{"compound": "transition state in the aqueous cleavage of the Ge-H bond of Ge(SiH3)3-H (a cluster model of SiGe) by F⁻ with NH4⁺", "system": "3 further explicit waters, etchant at 1 mol/L, its parts already together, direct path with no adduct; at this point: Ge-F forms, Ge-H breaks and H transfer", "method": "ωB97M-V/SMD//B3LYP-D4", "WBI of the Ge–H bond to the leaving group": 0.26, "intrinsic atomic orbital partial charge on the central germanium atom [e]": 0.21, "IAO charge on the leaving H [e]": -0.20, "Wiberg bond index of the forming Ge–F bond": 0.36}